r2SCAN on r2SCAN+rVV10 geometries gives a surface Ru atom (bonded to 4 H and 9 Ru; 0.1 Å above the adsorbate-free surface's top heavy atom) beside intact adsorbed O3 on 1 ML H(fcc)/Ru(0001) (at a coverage of 0.99/nm²) (remark: at best metastable, as a reacted form is lower; a bond of the surface opens) a Bader charge of Ru (ground state) of 0.19 e and a Bader charge of Ru (with the core hole, counting its charge) of -0.17 e.
r2SCAN on r2SCAN+rVV10 geometries predicts that a surface Ru atom (bonded to 6 Al and 4 Ru, and to Xe of the adsorbate; level with the adsorbate-free surface's top heavy atom) beside reacted XeF2 (split into Xe (on Ru), F (on Al) and F (on Al and Ru)) on clean (110) surface of RuAl (at a coverage of 1.00/nm²) (remark: other products may be lower) has a Bader charge of Ru (ground state) of -1.77 e and a Bader charge of Ru (with the core hole, counting its charge) of -1.61 e.